Calculated properties

Calculations on Cd<sub>2</sub>Te<sub>3</sub>Zn (#36) with DFT (PBEsol) yield a bulk modulus of 44 GPa.
Calculations on Cu<sub>2</sub>InPd<sub>2</sub>Sn (#107) ((110) biaxial strain, ε = +1.6%) with PBEsol+SOC yield a density of states within about 0.2 eV of the Fermi level of 0.395 states/eV per atom.
With HSEsol, we obtain for CoV (#221) a volume of 11.9 Å³ per atom.
With DFT-LDA, we obtain for Ga<sub>5</sub>InP<sub>6</sub> (#115) (remark: doubtful: it includes the strain energy of another functional's geometry) a formation energy of -0.36 eV per atom.